Computed values

formula & symmetry & method & E$_{form}$ [eV/atom] \\
\hline
potassium indium sulfide (KInS$_2$) & P4$_1$2$_1$2 & r2SCAN & -1.13 \\
Rb2LiCoF6 & R-3m & r²SCAN+U & -2.79 \\
tantalum molybdenum selenide (TaMoSe) & P4/nmm & rev-vdW-DF2 & -0.34 \\
BaZnSi & P-6m2 & PBEsol & -0.40 \\